DFT results

Crystal  Theory  Remark  Rate constant k(25 °C) per path for descent of the step by hopping [s⁻¹]  Rate constant k(100 °C) per path for descent of the step by hopping [s⁻¹]  Rate constant k(250 °C) per path for descent of the step by hopping [s⁻¹]  Rate constant k(400 °C) per path for descent of the step by hopping [s⁻¹]
a single Mn adatom at a close-packed step of Au(100)  transition-state theory on RPBE with r²SCAN+rVV10's prefactor  the same calculation in r2SCAN+rVV10 missed its lab check on barriers  0.017  13  27000  1.8e+06
In monomer at an A step (square microfacet) on Ir(111)  transition-state theory on r²SCAN+rVV10  this method missed its lab check on barriers; only a scale, as the barrier is under 3 kT  3.8e+11  4.6e+11  5.7e+11  6.4e+11